Computed values

Calculations on YScAg4 [C2/m] with SevenNet-0 (machine-learned potential) yield an E_form of -0.3 eV atom⁻¹.
Calculations on AlGaCdSTeSe₂ [P1, triclinic] with TM yield an E_form of -0.6 eV atom⁻¹.
Calculations on In3AlAs3Sb [Pm] with PET-MAD-S 1.6 (machine-learned potential) yield an E_form of -0.4 eV atom⁻¹.
With TPSS, we obtain for K2PbF6 [P-3m1] (remark: doubtful: it includes the strain energy of another functional's geometry) an E_form of -2.4 eV atom⁻¹.
With vdW-DF3-opt1, we obtain for InGa3As4 [P3m1] an E_form of -0.2 eV atom⁻¹.
Calculations on Ga₄NAs₂P [P3m1, trigonal] with SCAN+rVV10 yield an E_form of -0.2 eV atom⁻¹.
Calculations on ZnAg₂SiS₂Se₂ [Fmm2, orthorhombic] with PET-OMAD-S (machine-learned potential) yield an E_form of -0.4 eV atom⁻¹.
With rMS-RPBEl, we obtain for SiGe3 [I-42d] (remark: doubtful: it includes the strain energy of another functional's geometry) an E_form of 0.0 eV atom⁻¹.
With rSCAN, we obtain for CuWTa₂ [Fm3̄m, cubic] (remark: doubtful: it includes the strain energy of another functional's geometry) an E_form of 0.1 eV atom⁻¹.
With SevenNet-l3i5 (machine-learned potential), we obtain for Ni₂ScSi₂ [I4/mmm, tetragonal] an E_form of -0.8 eV atom⁻¹.
Calculations on Ni5GaAs [P4/mmm] with LAK yield an E_form of -0.2 eV atom⁻¹.
Calculations on ZnGe [Cmc2₁, orthorhombic] with GGA-PBEsol yield an E_form of 0.2 eV atom⁻¹.
Calculations on ordered K₀.₅Na₁.₅Te [P4̄m2, tetragonal] with AM05 yield an E_form of -0.9 eV atom⁻¹.
With r2SCAN meta-GGA, we obtain for Al₃AuMg₂ [R3̄m, rhombohedral] an E_form of -0.2 eV atom⁻¹.
With GGA-PBEsol, we obtain for Cd₂Mg₄Te₃S₃ [P1, triclinic] an E_form of -0.9 eV atom⁻¹.
Calculations on orthorhombic SnTi₃ with r2SCAN meta-GGA yield an E_form of -0.3 eV atom⁻¹.
Calculations on PtSrP₂ [P2/m, monoclinic] with GGA-PBEsol yield an E_form of -0.9 eV atom⁻¹.
With BEEF-vdW, we obtain for Ga₄CdSb₄Se [R3m, rhombohedral] an E_form of -0.3 eV atom⁻¹.
With r²SCAN+D3(BJ)+SOC, we obtain for Cu₂ZnY₃ [P4/mmm, tetragonal] an E_form of -0.3 eV atom⁻¹.
With r2SCAN meta-GGA, we obtain for Hg2Sn2BiAs3 [C2] an E_form of 0.0 eV atom⁻¹.
With GGA-PBEsol, we obtain for InCsO₂ [R3m, rhombohedral] an E_form of -1.5 eV atom⁻¹.
Calculations on NiRuBaGe₂ [I4̄m2, tetragonal] with GGA-PBEsol yield an E_form of -0.5 eV atom⁻¹.
With PET-OMat-S (machine-learned potential), we obtain for Ru₂MoZr₃ [P4/mmm, tetragonal] an E_form of -0.4 eV atom⁻¹.
With GGA-PBEsol, we obtain for ZnInZr₂ [P4/mmm, tetragonal] an E_form of -0.3 eV atom⁻¹.
Calculations on Nb₂TaSi₂C₅ [P3m1, trigonal] with HSE06 hybrid DFT yield an E_form of 0.0 eV atom⁻¹.
Calculations on NiPt₃Fe₂ [C2/m, monoclinic] with r²SCAN+rVV10 yield an E_form of -0.3 eV atom⁻¹.
With DFT-LDA, we obtain for MgCd₂S₂Te [P3m1, trigonal] an E_form of -0.8 eV atom⁻¹.
Calculations on Pt₂YMgSi₂ [P3̄m1, trigonal] with PET-OMat-S (machine-learned potential) yield an E_form of -0.9 eV atom⁻¹.
Calculations on GaPt₂CaSr [Imm2, orthorhombic] with SevenNet-0 (machine-learned potential) yield an E_form of -0.9 eV atom⁻¹.
With r2SCAN meta-GGA, we obtain for GaAlPSb [I212121] an E_form of -0.4 eV atom⁻¹.
Calculations on GaIn₄As₃Bi₂ [R3m, rhombohedral] with HSE06 hybrid DFT yield an E_form of -0.2 eV atom⁻¹.
With r²SCAN+SOC, we obtain for PdHfAg [P4/nmm, tetragonal] (remark: doubtful: it includes the strain energy of another functional's geometry) an E_form of -0.4 eV atom⁻¹.